First-principles data

Within r²SCAN, the (110) surface of Ca2Ru2O7 in Fd-3m is found to have an ionisation energy of 5.14 eV.
The (100) surface of Sr3Sn2O7 in Cmc21 was studied in r²SCAN, where its ionisation energy equals 4.36 eV.
Within r²SCAN, the (100) surface of Na2ZnTiS4 in I-4 is found to have an ionisation energy of 6.40 eV.
Within r2SCAN+rVV10, the (10-14) surface of rhombohedral CaCdSe2 in #166 is found to have an ionisation energy of 5.16 eV.
The (100) surface of cubic SrSc2O4 in #227 was studied in PBEsol, where its ionisation energy equals 4.57 eV.
The (100) surface of Se2S in C2 was studied in r2SCAN+rVV10, where its ionisation energy equals 5.37 eV.
The (210) surface of RbSiF5 in P212121 was studied in r2SCAN+rVV10, where its ionisation energy equals 8.60 eV.
The (110) surface of Sc2GeO5 in Pnnm was studied in r²SCAN, where its ionisation energy equals 7.31 eV.
The (010) surface of orthorhombic NaB13C2 in #74 was studied in r²SCAN, where its ionisation energy equals 2.67 eV.
Within r2SCAN+rVV10, the (100) surface of monoclinic ordered SnTe0.5Se0.5 in #14 is found to have an ionisation energy of 4.54 eV.
The (201) surface of monoclinic CuGa2O2(PO4) in #5 was studied in r²SCAN, where its ionisation energy equals 5.67 eV.
Within r²SCAN, the (001) surface of Ge2TeSe in P2/m is found to have an ionisation energy of 4.50 eV.